Within scalar-relativistic MP2, an isolated pair of neutral Ta and Pb atoms (lowest electronic state found, relative to the separate atoms) (remark: not checked against measurements) is found to have an energy relative to the separated atoms at R = 1 Å of 341.4 eV and an energy relative to the separated atoms at R = 1.1 Å of 218.8 eV.